β-Si3N4(0001) with respective NH2 and NH surface densities of 6.0 and 6.0 nm⁻², reaction N-SiH2Cl* + NH2 → N-SiHCl* + NH3 (hydrogen abstraction by a radical; following N-H* + SiH2Cl2 → N-SiH2Cl* + HCl; the grafted Si is bonded to one NH of the surface), 1.50 nm² supercell | transition-state theory on HSE06-D3(BJ)//r2SCAN+rVV10 with a ωB97M-V cluster correction (remark: not checked against measurements) | log10 of the rate constant of crossing the barrier in s⁻¹ (from the adsorbed state, 300 °C): 10.1
otherwise H-covered Si(001)-2×1, reaction Br* + H* → HBr(g) (recombinative desorption) at neighbouring atoms of two dimers in one row (Si-Br and Si-H), 2.36 nm² cell | transition-state theory on HSE06-D3(BJ)//r2SCAN+rVV10 (remark: r2SCAN+rVV10 missed its lab check on barriers; the products lie above the transition state) | log10 of the rate constant of crossing the barrier in s⁻¹ (400 °C): -8.0 | log10 of the rate constant of crossing the barrier in s⁻¹ (600 °C): -2.9 | log10 of the rate constant of crossing the barrier in s⁻¹ (800 °C): 0.2 | log10 of the rate constant of crossing the barrier in s⁻¹ (1000 °C): 2.4
clean AlN(10-10), reaction Ge (adatom) + Al (top layer) → Ge (top layer) + Al (adatom) (an adatom's exchange into the top layer), 1.23 nm² cell | transition-state theory on rev-vdW-DF2//r2SCAN+rVV10 (remark: not checked against measurements) | log10 of the rate constant of crossing the barrier in s⁻¹ (1100 °C): 4.6 | log10 of the rate constant of crossing the barrier in s⁻¹ (1350 °C): 5.8 | log10 of the rate constant of crossing the barrier in s⁻¹ (1600 °C): 6.8
amorphous SiO2 with 4.1 OH per nm², etch step (*O)2SiF2 + HF(g) + iPrOH(g) → (*O)SiF3 + *OH + CH3(CH(CH3)(OH))(g) (HF breaking the Si-O back bond, with iPrOH as the proton's relay; once the site has reacted with 1 HF), at the Si that starts bonded to F at 1.57, F at 1.58, O at 1.60 and O at 1.61 Å, whose 1.61 Å bond breaks, 1.45 nm² cell | transition-state theory on rev-vdW-DF2//r2SCAN+rVV10 (remark: r2SCAN+rVV10 missed its lab check on barriers; one patch of a glass that a learned potential made; one site of one small amorphous model; the products lie above the transition state; the surface is metastable, as it has a lower form) | log10 of the rate constant of crossing the barrier in s⁻¹ (from the adsorbed state, 25 °C): 5.0 | log10 of the rate constant of crossing the barrier in s⁻¹ (from the adsorbed state, 250 °C): 8.5 | log10 of the rate constant of crossing the barrier in s⁻¹ (from the adsorbed state, 600 °C): 10.3
bare Pt(111), reaction Cl* + SiMe3* → SiMe3Cl (ligand's removal by a reducing agent's fragment; following SiMe3Cl → SiMe3* + Cl*; the grafted Si is bonded to one Pt of the surface), 1.07 nm² cell | transition-state theory on r2SCAN+rVV10 (remark: not checked against measurements; its electronic state is in doubt) | log10 of the rate constant of crossing the barrier in s⁻¹ (100 °C): -7.6 | log10 of the rate constant of crossing the barrier in s⁻¹ (200 °C): -3.3 | log10 of the rate constant of crossing the barrier in s⁻¹ (300 °C): -0.5 | log10 of the rate constant of crossing the barrier in s⁻¹ (400 °C): 1.4
Si(110) with H termination away from the reaction site, reaction GeH3* + H* → GeH2* + H2(g) (elimination from an adsorbed fragment; the group's H leaves with the other site's H) at two bonded surface atoms (Ge-GeH3 and Ge-H), 1.25 nm² surface cell | transition-state theory on HSE06-D3(BJ)//r2SCAN+rVV10 with a ωB97M-V cluster correction (remark: not checked against measurements; may be too high, as the path was followed without spin) | log10 of the rate constant of crossing the barrier in s⁻¹ (400 °C): -3.7 | log10 of the rate constant of crossing the barrier in s⁻¹ (600 °C): 0.2 | log10 of the rate constant of crossing the barrier in s⁻¹ (800 °C): 2.6 | log10 of the rate constant of crossing the barrier in s⁻¹ (1000 °C): 4.3
Re(0001) with 1.0 Cl per nm² on its terrace, etch step *Re + *Cl → ReCl(g) (the Re is an adatom, and takes Cl from the terrace), 1.05 nm² cell | transition-state theory on rev-vdW-DF2//r2SCAN+rVV10 (remark: not checked against measurements; the products lie above the transition state) | log10 of the rate constant of crossing the barrier in s⁻¹ (25 °C): 2.9 | log10 of the rate constant of crossing the barrier in s⁻¹ (250 °C): 7.3 | log10 of the rate constant of crossing the barrier in s⁻¹ (600 °C): 9.6
bare Cu(111), reaction MoO2Cl* → MoO2* + Cl* (further dissociation; following MoO2Cl2 → MoO2Cl* + Cl*; the grafted Mo is bonded to three Cu of the surface), 0.88 nm² cell | transition-state theory on r2SCAN+rVV10 (remark: not checked against measurements) | log10 of the rate constant of crossing the barrier in s⁻¹ (100 °C): -0.8 | log10 of the rate constant of crossing the barrier in s⁻¹ (200 °C): 2.1 | log10 of the rate constant of crossing the barrier in s⁻¹ (300 °C): 4.0 | log10 of the rate constant of crossing the barrier in s⁻¹ (400 °C): 5.4
2×1 reconstruction of the clean Si(001) surface, reaction SiH4(g) → SiH3* + H* (dissociative adsorption; SiH3 goes to the Si atom and H to the Ga atom) at the two atoms of one dimer (bare Si and bare Ga), 2.36 nm² surface cell | transition-state theory on HSE06-D3(BJ)//r2SCAN+rVV10 (remark: r2SCAN+rVV10 missed its lab check on barriers; a lower path may exist) | log10 of the rate constant of crossing the barrier in s⁻¹ (from the adsorbed state, 800 °C): 8.9 | log10 of the rate constant of crossing the barrier in s⁻¹ (from the adsorbed state, 1000 °C): 9.5
m-HfO2(-111) surface with mixed hydroxylation, 2.3 bridging and 2.3 terminal OH per nm², reaction O-H* + Ru(EtCp)2 → O-Ru(EtCp)* + EtCpH (first ligand exchange), 1.31 nm² surface cell | transition-state theory on rev-vdW-DF2//r2SCAN+rVV10 (remark: r2SCAN+rVV10 missed its lab check on barriers; the products lie above the transition state; the reference surface relaxed to a lower form) | log10 of the rate constant of crossing the barrier in s⁻¹ (from the adsorbed state, 100 °C): -11.4 | log10 of the rate constant of crossing the barrier in s⁻¹ (from the adsorbed state, 200 °C): -6.3 | log10 of the rate constant of crossing the barrier in s⁻¹ (from the adsorbed state, 300 °C): -2.9 | log10 of the rate constant of crossing the barrier in s⁻¹ (from the adsorbed state, 400 °C): -0.6
clean Si(001)-2×1, with one Sn atom just under the site, reaction AsH3(g) → AsH2* + H* (dissociative adsorption) at the two atoms of one dimer (bare Si and bare Si), 2.36 nm² cell | transition-state theory on r2SCAN+rVV10 (remark: this method missed its lab check on barriers; the adsorbed state is at another site) | log10 of the rate constant of crossing the barrier in s⁻¹ (from the adsorbed state, 400 °C): 8.3 | log10 of the rate constant of crossing the barrier in s⁻¹ (from the adsorbed state, 600 °C): 9.3 | log10 of the rate constant of crossing the barrier in s⁻¹ (from the adsorbed state, 800 °C): 9.9 | log10 of the rate constant of crossing the barrier in s⁻¹ (from the adsorbed state, 1000 °C): 10.3
hydroxylated monoclinic ZrO2(-111), with 4.5 bridging OH per nm², reaction O-H* + O-HfCl3* → (O)2HfCl2* + HCl (later ligand exchange; following O-H* + HfCl4 → O-HfCl3* + HCl; the grafted Hf is bonded to two O and one OH of the surface), 1.33 nm² cell | transition-state theory on RPBE//r2SCAN+rVV10 (remark: r2SCAN+rVV10 missed its lab check on barriers; the products lie above the transition state; the saddle may be that of another motion) | log10 of the rate constant of crossing the barrier in s⁻¹ (100 °C): -5.8 | log10 of the rate constant of crossing the barrier in s⁻¹ (200 °C): -1.7 | log10 of the rate constant of crossing the barrier in s⁻¹ (300 °C): 1.0 | log10 of the rate constant of crossing the barrier in s⁻¹ (400 °C): 2.9